First-principles data

## beta-Si3N4 (0001) surface bearing 6.0 NH2 and 6.0 NH per nm², etch step (*N)2(*NH)SiF + CH2F2(g) → (*N)2SiF2 + *NH(CH2F) (CH2F2 breaking the Si-N back bond (to *NH)), periodic surface cell, 1.50 nm² in area
r2SCAN+rVV10 results
remark: not checked against measurements
pre-reaction adsorption energy, negative for a bound state: -0.29 eV

## amorphous SiO2 with an OH coverage of 4.1 nm⁻², etch step (*O)3Si(OH) + COF2(g) → (*O)3SiF + COF(OH)(g) (COF2 replacing OH), initial first coordination shell of one Si: four O neighbors at 1.59, 1.61, 1.64, 1.65 Å, in-plane cell area 1.45 nm²
ωB97M-V//r2SCAN+rVV10 with a CCSD(T) cluster correction results
remark: not checked against measurements; one patch of a glass that a learned potential made; one site of one small amorphous model; the surface is metastable, as it has a lower form
pre-reaction adsorption energy, negative for a bound state: -0.46 eV
energy of reaction between the separated reactants and the separated products: -0.74 eV
reaction energy with products still adsorbed, relative to the separated reactants: -1.09 eV
energy of the desorbed gaseous product relative to its adsorbed state: 0.35 eV

## Cl-covered Si(001)-2×1 with rebonded SB steps, reaction SiH4(g) + Cl* → SiH3* + HCl(g) (exchange with a surface group; the two bonds swap partners) at a surface Si atom that is rebonded to a step, 4.73 nm² cell
RPBE//r2SCAN+rVV10 results
remark: not checked against measurements
adsorption energy prior to reaction, negative for binding: 0.25 eV
E(separated products) − E(separated reactants): 0.66 eV
energy change from separated reactants to products still adsorbed on the surface: 1.32 eV
energy needed to release the adsorbed product into the gas phase: -0.66 eV

## otherwise hydrogen-terminated Si(001) 2x1 surface, reaction SiCl4(g) → SiCl3* + Cl* (dissociative adsorption; SiCl3 goes to the Ge atom and Cl to the Si atom) at the two atoms of one dimer (bare Si and bare Ge), slab model with a 2.36 nm² lateral cell
RPBE//r2SCAN+rVV10 results
remark: not checked against measurements
adsorption energy prior to reaction, negative for binding: 0.20 eV
energy of reaction, from isolated reactants to product: -1.24 eV